Computed values

DFT-r2SCAN run on TaMo₈ [I4/mmm] finished: magnetic moment per atom = 0.00 μB/atom
r²SCAN+U run on LaFeTeO₆ [P3̄1c] finished: magnetic moment per atom = 0.00 μB/atom